First-principles data

Within r2SCAN+rVV10, non-polar orthorhombic (Pbcn) HfO2 with Sc on 6.25% of the cation sites and F on 3.12% of the anion sites (stress-free, one quasi-random Hf30Sc2O62F2 cell) is found to have a volume per cation site of 36.45 Å³.